First-principles data

## tetradymite (Bi2Te2S) (space group R-3m), -3% uniaxial strain along [11-20]
rVV10 results
E_strain: 5.286 meV atom⁻¹
stress along the uniaxial loading direction (positive for tension): -1.737 GPa

## MgAgCsTe2 (space group I-4m2, #119)
DFT (PBEsol) results
remark: doubtful: two programs disagree under PBEsol
VRH Poisson's ratio: 0.269
vt (polycrystal): 1.529 km s⁻¹
Debye characteristic temperature from elastic data: 159.4 K

## RuPtCuAl (space group Pmmm)
SCAN results
density of states within about 0.2 eV of the Fermi energy: 0.753 states/eV per atom
mean carrier speed at the Fermi energy: 3.199 10⁵ m/s

## BaPtIrGe2 (space group I-4m2)
r2SCAN meta-GGA results
a-axis length: 4.097 Å
c-axis lattice parameter: 13.11 Å
mass density: 10.11 g/cm3
⟨dNN⟩: 2.672 Å